| Formula | Theory | Remark | Dissociation energy at 0 K [eV] |
|---|---|---|---|
| dissociation of VOF⁻ into VF⁻ and O in the gas phase | ωB97M-V//ωB97X-D3(BJ) | not checked against measurements | 6.86 |
| reaction HfCl(NH₃)⁺(g) → HfCl⁺(g) + NH₃(g) | ωB97M-V//ωB97X-D3(BJ) | not checked against measurements; spin-contaminated | 2.25 |
| dissociation of HfF₂Cl₂⁻ into HfF₂Cl⁻ and Cl in the gas phase | ωB97M-V//ωB97X-D3(BJ) | not checked against measurements | 4.83 |
| gas-phase dissociation BH2(SiMe3)⁻ → BH2 + SiMe3⁻ | ωB97M-V//ωB97X-D3(BJ) | not checked against measurements | 3.50 |